Simulation summary

1. SnGe3Pb3C3 (R3m): HSE06 computed VBM–CBM gap 0.0 eV
2. Pd13Au3 (Amm2): r2SCAN near-Fermi-level density of states (DOS, window half-width ≈ 0.4 eV) 1.473 states/eV per atom
3. In3Ga2Al3As8 (P222, #16), neutral vacancy on the arsenic sublattice (next to 2 Al, 1 Ga and 1 In), 32-atom host supercell, chemical potentials taken from the elemental phases: MACE-MPA-0+D3(BJ) (machine-learned potential) energy of formation 2.6 eV
4. ZnTiSiO5 (Cc, #9), indium on the zinc site, substituted fraction x = 1/4: DD-r2SCANH (remark: doubtful) computed largest eigenvalue gap in the neighborhood of the Fermi level 3.028 eV